periclase (magnesium oxide), Co replacing Mg (Co_{Mg}), total spin moment of 0 μB in the +1 charge state and 1 μB in the 0 charge state, with a metastable structure in the 0 charge state by DD-r²SCAN (remark: the spin is unsure; a lower electronic state was found; such values missed their lab check) => relaxation energy (charge +1, from the geometry of charge 0) 1.72 eV, Huang Rhys factor (charge +1, from the geometry of charge 0) 23, effective phonon energy (charge +1, along the +1/0 configuration coordinate) 70 meV, relaxation energy (charge 0, from the geometry of charge +1) 1.89 eV, Huang Rhys factor (charge 0, from the geometry of charge +1) 26, effective phonon energy (charge 0, along the +1/0 configuration coordinate) 70 meV
α-quartz silica (No. 154), Cu–B defect pair (Cu_{i}–B_{Si}), total spin moment of 1 μB in the -1 charge state and 0 μB in the -2 charge state, with a metastable structure in the -2 charge state by HSE06 (remark: one charge is never the lowest (negative U); such values missed their lab check) => relaxation energy (charge -1, from the geometry of charge -2) 1.44 eV, Huang Rhys factor (charge -1, from the geometry of charge -2) 33, effective phonon energy (charge -1, along the -1/-2 configuration coordinate) 36 meV, relaxation energy (charge -2, from the geometry of charge -1) 1.57 eV, Huang Rhys factor (charge -2, from the geometry of charge -1) 33, effective phonon energy (charge -2, along the -1/-2 configuration coordinate) 40 meV
sapphire (aluminum oxide), H–Mg defect pair (H_{i}–Mg_{Al}), total spin moment of 0 μB in the 0 charge state and 1 μB in the -1 charge state, with a metastable structure in the 0 charge state by HSE06 (remark: one charge is never the lowest (negative U); such values missed their lab check) => relaxation energy (charge 0, from the geometry of charge -1) 4.20 eV
rutile TiO2 (P42/mnm), Ir on Ti's site, net spin 1 μB at charge 0 and 0 μB at charge -1 by HISS (remark: depends on the cell's size; such values missed their lab check) => relaxation energy (charge 0, from the geometry of charge -1) 0.76 eV, Huang Rhys factor (charge 0, from the geometry of charge -1) 11, effective phonon energy (charge 0, along the 0/-1 configuration coordinate) 60 meV, relaxation energy (charge -1, from the geometry of charge 0) 0.75 eV, Huang Rhys factor (charge -1, from the geometry of charge 0) 11, effective phonon energy (charge -1, along the 0/-1 configuration coordinate) 59 meV
4H-silicon carbide, F–F defect pair (F_{i}–F_{C}), at the k site of C, total magnetic moment 0 μ_B for q = +2 and 1 μ_B for q = +1 by HISS (remark: such values missed their lab check) => relaxation energy (charge +2, from the geometry of charge +1) 0.18 eV, Huang Rhys factor (charge +2, from the geometry of charge +1) 2.4, effective phonon energy (charge +2, along the +2/+1 configuration coordinate) 54 meV, relaxation energy (charge +1, from the geometry of charge +2) 0.17 eV, Huang Rhys factor (charge +1, from the geometry of charge +2) 2.3, effective phonon energy (charge +1, along the +2/+1 configuration coordinate) 51 meV
InGaZnO4 (IGZO) (No. 10), Zn–N defect pair (Zn_{Ga}–N_{O}), ordered-cation cell, O site, neighbours 2 Ga + 2 Zn, d_avg = 1.99 Å, M = 2 μB (q = +2), M = 1 μB (q = +1), metastable at q = +1 by HISS (remark: one charge is never the lowest (negative U); such values missed their lab check) => relaxation energy (charge +2, from the geometry of charge +1) 1.49 eV, Huang Rhys factor (charge +2, from the geometry of charge +1) 43, effective phonon energy (charge +2, along the +2/+1 configuration coordinate) 31 meV, relaxation energy (charge +1, from the geometry of charge +2) 1.61 eV, Huang Rhys factor (charge +1, from the geometry of charge +2) 46, effective phonon energy (charge +1, along the +2/+1 configuration coordinate) 32 meV
wurtzite aluminum nitride, H–Mg defect pair (H_{i}–Mg_{Al}), net spin moment: 1 μB for charge +1, 0 μB for charge 0 by DD-r²SCAN (remark: from an extrapolated curve; such values missed their lab check) => relaxation energy (charge +1, from the geometry of charge 0) 0.71 eV, Huang Rhys factor (charge +1, from the geometry of charge 0) 12
zincblende gallium phosphide, Sb replacing Ga (Sb_{Ga}), net spin moment: 0 μB for charge 0, 1 μB for charge -1 by r2SCAN (remark: one charge would lose its carrier to a band; such values missed their lab check) => relaxation energy (charge 0, from the geometry of charge -1) 0.28 eV, Huang Rhys factor (charge 0, from the geometry of charge -1) 19, effective phonon energy (charge 0, along the 0/-1 configuration coordinate) 14 meV, effective phonon energy (charge -1, along the 0/-1 configuration coordinate) 9 meV, emission width at 0 K (hole capture at charge -1) 0.11 eV
α-gallium nitride, vacancy–Cd defect pair (V_{Ga}–Cd_{Ga}), net spin moment: 2 μB for charge +2, 1 μB for charge +1 by HSE06 (remark: the same atoms are lower as another defect; such values missed their lab check) => relaxation energy (charge +2, from the geometry of charge +1) 0.68 eV, Huang Rhys factor (charge +2, from the geometry of charge +1) 18, effective phonon energy (charge +2, along the +2/+1 configuration coordinate) 33 meV, relaxation energy (charge +1, from the geometry of charge +2) 0.62 eV, Huang Rhys factor (charge +1, from the geometry of charge +2) 16, effective phonon energy (charge +1, along the +2/+1 configuration coordinate) 33 meV
cubic boron nitride, N self-interstitial (N_{i}), net spin moment: 2 μB for charge +1, 1 μB for charge 0 by HSE06 (remark: such values missed their lab check) => relaxation energy (charge +1, from the geometry of charge 0) 0.66 eV, Huang Rhys factor (charge +1, from the geometry of charge 0) 6.1, effective phonon energy (charge +1, along the +1/0 configuration coordinate) 98 meV, relaxation energy (charge 0, from the geometry of charge +1) 0.70 eV, Huang Rhys factor (charge 0, from the geometry of charge +1) 6.3, effective phonon energy (charge 0, along the +1/0 configuration coordinate) 104 meV
ordered Hf0.5Zr0.5O2 (No. 7), vacancy–Y defect pair (V_{O}–Y_{Zr}), 1Hf+2Zr-coordinated O site (mean 2.11 Å), net spin polarization 0 μB in the -1 charge state and 1 μB in the -2 charge state, -1 state taken in its metastable configuration by HSE06 (remark: one charge is never the lowest (negative U); the pair isn't bound at some charges; from an extrapolated curve; such values missed their lab check) => relaxation energy (charge -2, from the geometry of charge -1) 0.76 eV, Huang Rhys factor (charge -2, from the geometry of charge -1) 20
alpha-quartz germania, Ge-site vacancy (V_{Ge}), total spin moment of 0 μB in the 0 charge state and 1 μB in the -1 charge state, with a metastable structure in the 0 charge state by r2SCAN (remark: a lower electronic state was found; it has rearranged away from the named sites; one charge is never the lowest (negative U); such values missed their lab check) => relaxation energy (charge 0, from the geometry of charge -1) 2.74 eV
wurtzite zinc oxide, As replacing O (As_{O}), net spin moment: 1 μB for charge +4, 0 μB for charge +3 by HISS (remark: it has rearranged away from the named sites; one charge is never the lowest (negative U); the same atoms are lower as another defect; an unsure charge correction; such values missed their lab check) => relaxation energy (charge +4, from the geometry of charge +3) 0.98 eV, Huang Rhys factor (charge +4, from the geometry of charge +3) 38, effective phonon energy (charge +4, along the +4/+3 configuration coordinate) 22 meV, relaxation energy (charge +3, from the geometry of charge +4) 1.07 eV, Huang Rhys factor (charge +3, from the geometry of charge +4) 38, effective phonon energy (charge +3, along the +4/+3 configuration coordinate) 25 meV
diamond cubic silicon (No. 227), Si–Sb defect pair (Si_{i}–Sb_{Si}), net spin moment: 1 μB for charge 0, 0 μB for charge -1 by DD-r²SCAN (remark: it has rearranged away from the named sites; such values missed their lab check) => relaxation energy (charge 0, from the geometry of charge -1) 0.04 eV, Huang Rhys factor (charge 0, from the geometry of charge -1) 2.2, effective phonon energy (charge 0, along the 0/-1 configuration coordinate) 18 meV, relaxation energy (charge -1, from the geometry of charge 0) 0.04 eV, Huang Rhys factor (charge -1, from the geometry of charge 0) 2.2, effective phonon energy (charge -1, along the 0/-1 configuration coordinate) 19 meV
C (carbon) (No. 227), substitutional Na (Na_{C}), net spin moment: 1 μB for charge -2, 0 μB for charge -3 by HSE06 (remark: an unsure charge correction; such values missed their lab check) => relaxation energy (charge -2, from the geometry of charge -3) 0.11 eV, Huang Rhys factor (charge -2, from the geometry of charge -3) 2.4, effective phonon energy (charge -2, along the -2/-3 configuration coordinate) 43 meV, relaxation energy (charge -3, from the geometry of charge -2) 0.11 eV, Huang Rhys factor (charge -3, from the geometry of charge -2) 2.6, effective phonon energy (charge -3, along the -2/-3 configuration coordinate) 43 meV
monoclinic zirconium dioxide, Sn replacing Zr (Sn_{Zr}), net spin moment: 1 μB for charge -1, 0 μB for charge -2 by r2SCAN (remark: one charge is never the lowest (negative U); such values missed their lab check) => relaxation energy (charge -1, from the geometry of charge -2) 1.05 eV, Huang Rhys factor (charge -1, from the geometry of charge -2) 24, effective phonon energy (charge -1, along the -1/-2 configuration coordinate) 38 meV, relaxation energy (charge -2, from the geometry of charge -1) 0.86 eV, Huang Rhys factor (charge -2, from the geometry of charge -1) 18, effective phonon energy (charge -2, along the -1/-2 configuration coordinate) 38 meV